Computed values

crystal  symmetry  case  functional  remark  result  expt.
AlGaTe2  P4/mmm  -  DFT-r2SCAN  -  calculated density 5.849 g/cc; average nearest-neighbor distance 2.921 Å; average nearest-neighbor distance around Ga (CN = 6) 2.923 Å; average nearest-neighbor distance around Al (CN = 6) 2.923 Å  -
Cr3IrN  Pm-3m  -  r²SCAN+rVV10  -  electronic DOS in a window of about ±0.4 eV centered on the Fermi energy 1.145 states/eV per atom  -
Fe2Co3Ge  P-3m1, #164  -  rev-vdW-DF2  -  net magnetic moment μ 1.65 μB per atom  -
MnPtF6  R-3, #148  -  DFT-HSE06  -  calculated density 5.290 g/cc; average nearest-neighbor distance 1.955 Å  density = 5.64 g/cm³ (LiSbF6 type, powder)
Hf2SnS3Se3  P3m1, #156  -  optB88-vdW  doubtful: it includes the strain energy of another functional's geometry  heat of formation -1.16 eV atom⁻¹  -
BaSrMg  Imma, #74  -  DFT-PBEsol  -  bulk modulus B 14 GPa  -
1T-HfSe2  P-3m1, #164  -1% uniaxial deformation along [0001]  r²SCAN+rVV10  -  strain energy 0.330 meV per atom; axial stress under uniaxial loading (tensile positive) -0.390 GPa  -
PbSnSeS  Pmm2, #25  biaxially strained by +3% in the (100) plane  DFT-PBEsol  -  cell volume per atom 27.2 Å³/atom  -
ZrFeCo4  F-43m, #216  -  DFT-PBEsol  -  cell volume per atom 12.2 Å³/atom  -
SnZn4Se5  I-4, #82  -  MACE-MPA-0 (machine-learned potential)  -  heat of formation -0.57 eV atom⁻¹  -
HgZn4Se2Te3  R3m, #160  -  Stillinger-Weber (force field)  -  cell volume per atom 26.9 Å³/atom  -
Rb3VO4  P-43m, #215  -  mBEEF  -  cell volume per atom 22.9 Å³/atom  -
CaCu2As2  P-3m1  -  DFT-PBEsol  -  c-axis resistivity–mean free path product 30.22 10⁻¹⁶ Ω m²  -
Cd5ZnS2Te4  P3m1, #156  -  Stillinger-Weber (force field)  without LO-TO splitting  highest optical phonon frequency at Γ 400 cm-1  -
Zn3Hg3Se5Te  P3m1, #156  -  Stillinger-Weber (force field)  -  frequency of the lowest Γ-point optical mode (negative values denote imaginary frequencies) 23.39 cm-1  -
Na3SeO4F  P-43m, #215  -  SevenNet-0 (machine-learned potential)  -  cell volume per atom 14.6 Å³/atom  -
RuCo2Al3  P4/mmm, #123  -  DFT-HSE06  -  heat of formation -0.58 eV atom⁻¹  -
La2Se3  Pnma  -  r²SCAN+SOC  -  heat of formation -2.35 eV atom⁻¹  La2Se3 (I-43d): formation enthalpy = -223 kcal/mol (298 K)
Ba2Bi3  Immm  -  DFT-r2SCAN  -  heat of formation -0.93 eV atom⁻¹  -
β-Co2As2O7  -  pressurized to 5 GPa  DFT-r2SCAN  -  net magnetic moment μ 0.55 μB per atom  -
CaZn2Ge2  C2/m, #12  at the lattice parameters of SrZn2Ge2  DFT-PBEsol  doubtful  direction-averaged ωp 2.199 eV  -
BaYNi2Si2  P4mm, #99  -  DFT-PBEsol  without LO-TO splitting  highest optical phonon frequency at Γ 337 cm-1  -
Ca3GaO  Pm-3m, #221  biaxially strained by +1.6% in the (001) plane  DFT-r2SCAN  doubtful: the k-mesh, or the interpolation on it, may be too coarse  calculated density 3.089 g/cc; average nearest-neighbor distance 2.587 Å; shortest bond length from Ga to its first coordination sphere 3.379 Å; out-of-plane strain normal to (001) -1.404 %  -
PbZn3S4  P-43m, #215  -  DFT-HSE06  doubtful: it includes the strain energy of another functional's geometry  heat of formation -0.67 eV atom⁻¹  -